A nickel atom occupying a hafnium lattice site (Ni_Hf) in m-HfO2 (net spin 1 μB at charge -1 and 2 μB at charge -2) was studied in r2SCAN (remark: the spin is unsure; such values missed their lab check), where its emission width at 0 K (electron capture at charge -1) equals 0.57 eV.